Computed values

formula	symmetry	theory	result
chalcopyrite AgAlSe2	I-42d	r²SCANh	net magnetic moment 0.00 μB per atom
orthorhombic Li₂Sr₂Zn	Immm	r²SCAN+rVV10, with independent particles	film's extinction coefficient k at 365 nm 1.67; film's refractive index n at 365 nm 0.70
thortveitite-type indium digermanate	-	r²SCAN	electronic permittivity by r2SCAN 3.60
tetragonal In₂AsSe	P4/mmm	r²SCAN	resistivity at 300 K of a square wire 8 nm wide in r2SCAN, with any correction for spin-orbit coupling 23.0 μΩ cm; Drude lifetime of the electrons at 300 K in r2SCAN, with any correction for spin-orbit coupling 9.4 fs; phonon-limited resistivity at 77 K by Ziman's formula 2.61 μΩ cm; plasma energy in r2SCAN, with any correction for spin-orbit coupling 6.04 eV; rise of the phonon-limited resistivity with temperature at 300 K in r2SCAN, with any correction for spin-orbit coupling 0.350 % per K; ratio of the highest to the lowest resistivity by direction in r2SCAN, with any correction for spin-orbit coupling 1.12